Simulation summary

lutetium gold telluride LuAuTe2 [P-42_1m] by DFT (r2SCAN) => theoretical energy gap 0.51 eV